compound, symmetry, case, functional, remark, result
cubic HfPbO3, "Pm-3m, No. 221", -, DFT-PBEsol, -, "isotropic Poisson ratio (VRH) 0.281; speed of sound (longitudinal, polycrystalline) 5.418 km/s; transverse acoustic velocity vT in polycrystalline form 2.988 km/s; ΘD (elastic) 412.7 K"
As4Se4BrClI2, -, "two-dimensional structure, uniaxial strain εxx = +1.5%, x ∥ shortest lattice vector", DFT-PBEsol, -, transverse in-plane strain ε_trans -0.863 %
rhombohedral Cu4Ni, "R-3m, No. 166", -, PET-OMat-S (machine-learned potential), -, compression modulus 155 GPa
rhombohedral Sc3InO6, "R3, No. 146", "(0001) biaxial strain, ε = +1%", DFT-PBEsol, -, strain energy Es 2.555 meV atom⁻¹; average of the two in-plane principal stresses (tension taken as positive) 3.431 GPa
B4Ge, R-3m, -, MACE-MPA-0 (machine-learned potential), -, formation energy 0.29 eV atom⁻¹
monoclinic Mn4TbCa3O12, "Pm, No. 6", -, PBE+U, -, formation energy -2.66 eV atom⁻¹
trigonal SnHf2O6, "P-3m1, No. 164", under 2.5 GPa pressure, DFT-PBEsol, -, cell parameter a 3.519 Å; cell parameter along the c axis 8.895 Å; ρ 9.952 g/cm3; average nearest-neighbor distance ⟨dNN⟩ 2.166 Å; shortest Sn–neighbor distance in the first coordination shell 2.173 Å; longest Sn–neighbour distance in the first coordination sphere 2.248 Å
tetragonal ZnCu2GeTe4, "I-42m, No. 121", "+2.4% equibiaxial strain in (001), other strain components zero", PBE+D3(BJ), doubtful, density of states N(E) averaged over approximately EF ± 0.2 eV 0.136 states/eV per atom